{"formula": "bare (0001) β-Si3N4", "case": "C atom (bonded to 2 O, and to N of the surface) of intact adsorbed CO2, surface coverage 0.67 nm⁻²", "xc": "r²SCAN+rVV10", "remark": "the surface is metastable, as it has a lower form", "minimum bond distance r_min(C–O) [Å]": 1.28, "longest C–O bond length [Å]": 1.34, "interatomic distance of the C-N bond (adsorbate to substrate) [Å]": 1.33, "vertical distance above the highest heavy atom of the adsorbate-free surface [Å]": 0.6}
{"formula": "Si(100)-(2×1), with one NH2 and one H on each dimer, and every NH2 on the same side of the row", "case": "C atom (in CO2; bonded to 2 O, and to Si of the surface) of reacted CO2 (inserted into a surface Si-Si bond), coverage 0.85 per nm²", "xc": "r²SCAN+rVV10", "remark": "other products may be lower", "minimum bond distance r_min(C–O) [Å]": 1.21, "longest C–O bond length [Å]": 1.35, "interatomic distance of the C-Si bond (adsorbate to substrate) [Å]": 1.93, "vertical distance above the highest heavy atom of the adsorbate-free surface [Å]": -0.2}
{"formula": "α-cristobalite SiO2(101) with 2.4 OSiMe3 and 2.4 OH per nm²", "case": "C atom (in a molecule with no bond to the surface; bonded to 2 O and C) of intact adsorbed CF3COOH, coverage 0.61 per nm²", "xc": "r²SCAN+rVV10", "remark": "one of several forms of this termination; at best metastable, as a reacted form is lower", "minimum bond distance r_min(C–O) [Å]": 1.21, "longest C–O bond length [Å]": 1.31, "C-C bond distance [Å]": 1.55, "vertical distance above the highest heavy atom of the adsorbate-free surface [Å]": -0.8}
{"formula": "hydroxylated monoclinic ZrO2(-111), with 4.5 bridging OH per nm²", "case": "C atom (bonded to 2 O and C) of intact adsorbed tBuCOOH, coverage 0.75 per nm²", "xc": "r²SCAN+rVV10", "remark": "at best metastable, as a reacted form is lower", "minimum bond distance r_min(C–O) [Å]": 1.23, "longest C–O bond length [Å]": 1.30, "C-C bond distance [Å]": 1.52, "vertical distance above the highest heavy atom of the adsorbate-free surface [Å]": 1.7}
{"formula": "pristine GaN (10-10) facet", "case": "C atom (bonded to 2 O, and to N of the surface) of intact adsorbed CO2, surface coverage 1.01 nm⁻²", "xc": "r²SCAN+rVV10", "minimum bond distance r_min(C–O) [Å]": 1.27, "longest C–O bond length [Å]": 1.29, "interatomic distance of the C-N bond (adsorbate to substrate) [Å]": 1.39, "vertical distance above the highest heavy atom of the adsorbate-free surface [Å]": 1.1}